First-principles data

* orthorhombic Cd3Ni2Dy2 (Cmmm, orthorhombic), (111) facet, spin-unpolarized: r²SCAN surface energy 0.94 J/m²
* ZnTe, (331) facet: r²SCAN (remark: may be polar) surface energy 0.47 J/m²; vs expt.: ZnTe (F-43m): surface energy 0.56 J/m² ((110) face, fracture energy, fracture experiments)